Compound, Space group, Case, Theory, Result
T′-La2CuO4, I4/mmm, +3% biaxial strain in the (110) plane, HISS, density of states within about 0.2 eV of the Fermi energy 0.082 states/eV per atom; energy difference ΔE with respect to the unstrained lattice 23.73 meV atom⁻¹; average of the two in-plane principal stresses (tension taken as positive) 8.530 GPa
W4Ru, I4/mmm, -, r2SCAN+SOC, density of states within about 0.2 eV of the Fermi energy 1.085 states/eV per atom
CdSc2O, R3m, -, LDA, density of states within about 0.2 eV of the Fermi energy 0.638 states/eV per atom; average Fermi velocity 2.601 10⁵ m/s
Sc3Co2Ga, P4/mmm, -, PBEsol+SOC, density of states within about 0.2 eV of the Fermi energy 0.517 states/eV per atom; maximum spin magnetic moment on a single atom 0.512 μ_B; maximum magnitude of the site-projected orbital moment 0.027 μ_B
Hf2ZrN, Cmmm, -, HISS, density of states within about 0.2 eV of the Fermi energy 0.317 states/eV per atom; average Fermi velocity 5.165 10⁵ m/s
V6SnSb, Pm-3, -, HSE06, density of states within about 0.2 eV of the Fermi energy 0.454 states/eV per atom
Nb2TiMo, C2/m, -, r2SCAN+SOC, density of states within about 0.2 eV of the Fermi energy 1.218 states/eV per atom; average Fermi velocity 4.500 10⁵ m/s
ZrMoN2, Pmmn, in the ZrTiN2 lattice, r2SCAN+D3(BJ), density of states within about 0.2 eV of the Fermi energy 0.559 states/eV per atom
Ni2Ga2Al, P-3m1, ε_biax = -0.5% in the (0001) plane, optB86b-vdW, density of states within about 0.2 eV of the Fermi energy 0.270 states/eV per atom; energy difference ΔE with respect to the unstrained lattice 0.761 meV atom⁻¹; average of the two in-plane principal stresses (tension taken as positive) -1.518 GPa
CaMg2Ag2, I4/mmm, -, N12, density of states within about 0.2 eV of the Fermi energy 0.504 states/eV per atom
CoNi2Ga, P4/mmm, -3% [001] uniaxial strain, PBEsol, density of states within about 0.2 eV of the Fermi energy 1.128 states/eV per atom; average Fermi velocity 1.994 10⁵ m/s; spin polarization near the Fermi level -72.60 %; maximum spin magnetic moment on a single atom 1.281 μ_B; energy difference ΔE with respect to the unstrained lattice 4.534 meV atom⁻¹; uniaxial stress σ (positive in tension) -4.079 GPa
Zr3S4Te2, P-3m1, external pressure of 6 GPa, TPSS, density of states within about 0.2 eV of the Fermi energy 0.265 states/eV per atom